At the LAK on r2SCAN geometries level, an In atom (bonded to 5 O; 2.56 Å from the defect) at interstitial H (charge +1; as a hydroxyl; nearest metals In at 2.6 Å, Zn at 2.6 Å, Ga at 2.7 Å, In at 2.8 Å and Zn at 2.8 Å) in a-InGaZnO4 at a low density of 5.24 g/cm³ (remark: such values missed their lab check, which had only other elements; a learned potential made the glass) shows a ¹¹⁵In quadrupole coupling C_Q (eQV_zz/h) of -200 MHz.